First-principles data

At the PBEsol level, Ti_6/ML-MoTe₂ (ML = monolayer) (lowest-energy isomer identified, without surface reaction) (remark: the same calculation in r2SCAN+rVV10 missed its lab check; the program warned about an electronic state) shows an energy to remove one atom from the cluster as an isolated adatom of 2.21 eV.